{"compound": "glassy InGaZnO₄", "system": "Zn atom (neighbours O at 1.99, 2.01, 2.08 and 2.08 Å; nearest metal Ga at 2.86 Å; 2.27 Å from the defect) at an O vacancy (charge +2; the missing O was bonded to 1 Ga and 2 Zn; nearest metals Zn at 2.3 Å, Zn at 3.0 Å, Ga at 3.4 Å, Zn at 3.5 Å and Ga at 3.6 Å)", "method": "HSE06 on r2SCAN geometries", "remark": "such values missed their lab check; a learned potential made the glass; includes a lasting rearrangement of the glass", "C_Q (e²qQ/h) of ⁶⁷Zn [MHz]": -18.2, "EFG asymmetry parameter η": 0.51}